formula; space group; case; theory; remark; result
hexagonal Ni₆In₂BiSb; P-6m2; -; PBEsol; -; volume 16 Å^3/atom
Nb2V3Fe; R-3m; +1.6% biaxial strain in the (0001) plane; PBEsol; -; theoretical bandgap energy 0.0 eV
orthorhombic Pd₂AuSn; Pmmm; at the lattice parameters of Pd₂CuSn; PBEsol; -; "power reflection coefficient at 589 nm 59.07 %; refractive index n (λ = 589 nm) 2.896; imaginary part of the refractive index at 589 nm 3.623; refractive index n (λ = 193 nm) 1.695; imaginary part of the refractive index at 193 nm 1.804"
tetragonal KNaMnH₆; P4/nmm; -; r²SCAN; -; maximum spin magnetic moment on a single atom 2.353 μB
NbRu5PtAl5; I-4m2; -; HSE06; -; min. optical phonon freq. at Γ (imag. as negative) 102.1 cm^-1
tetragonal niobium monoarsenide (NbAs); I4₁md; strained +1.5% in shear between [100] and [001]; LDA; -; "strain energy 0.793 meV/atom; shear stress 1.203 GPa"
trigonal ScGe₂SbTe₅; P3m1; -; M11; -; theoretical bandgap energy 3.8 eV
tetragonal SrNiGa₆; P4/mmm; -; MACE-MPA-0 (machine-learned potential); without LO-TO splitting; top zone-centre optical mode 227 cm^-1
rhombohedral Mg₃Zn₄Se₇; R3m; -; r²SCAN; -; "C13 35.11 GPa; C33 105.3 GPa; C44 18.70 GPa; Poisson's ratio from the Hill-averaged bulk and shear moduli 0.323; speed of sound (longitudinal, polycrystalline) 4.505 km s⁻¹; polycrystalline transverse sound velocity 2.304 km s⁻¹"
hexagonal Y₂NbCu₆; P6/mmm; -; r²SCAN; -; density of states within about 0.2 eV of the Fermi energy 0.633 states/eV per atom
hexagonal Sc₆PtS₂; P-62m; -; SCAN+rVV10; doubtful: it includes the strain energy of another functional's geometry; ΔE_f -1.2 eV per atom
trigonal In₅GaSb₅As; P3m1; biaxial ε_∥ = +1.5%, (0001) plane; N12; -; "strain energy 3.850 meV/atom; half-trace of the in-plane stress tensor (compression negative) 1.222 GPa"
rhombohedral Hf₂Zr₂N₃; R3m; -; PET-MAD-S 1.6 (machine-learned potential); -; ΔE_f -1.7 eV per atom
tetragonal CoPd₂Ni₂; I4mm; -; PET-OMat-S (machine-learned potential); -; "C44 102.4 GPa; Poisson's ratio from the Hill-averaged bulk and shear moduli 0.314; speed of sound (longitudinal, polycrystalline) 5.215 km s⁻¹; polycrystalline transverse sound velocity 2.717 km s⁻¹; Debye temperature from elastic constants 387.6 K"
cubic Mg₂RuH₆; Fm-3m; ε_[111] = -1%, uniaxial; PBEsol; -; "strain energy 0.442 meV/atom; σ_uniaxial (tensile > 0) -1.413 GPa"
monoclinic Sb₄SSe₅; C2/m; -; PET-OMAD-S (machine-learned potential); -; min. optical phonon freq. at Γ (imag. as negative) -63.78 cm^-1